Q: What does r²SCAN+rVV10 give for perovskite CaTiO3:Ce (1 Ce_Ti per 8 f.u.) (P1, zero stress) (remark: not checked against measurements)?
A: The effective coordination number of Ti is 5.5, the largest displacement of Ti from its ideal site is 0.15 Å, the mean bond length of Ce is 2.184 Å, the shortest bond of Ce is 2.170 Å, the effective coordination number of Ce is 6 and the largest displacement of Ce from its ideal site is 0.05 Å.